{"formula": "Er2AsCl2", "sg": "P-3m1", "case": "orbitals: As Cl Er", "xc": "r2SCAN+rVV10", "As p contribution to the monolayer DOS at the Fermi level [%]": 4, "Cl-s character of the states at the Fermi energy in an isolated layer [%]": 0.00, "Cl p contribution to the monolayer DOS at the Fermi level [%]": 7, "Er-s character of the states at the Fermi energy in an isolated layer [%]": 0.00, "Er d contribution to the monolayer DOS at the Fermi level [%]": 85}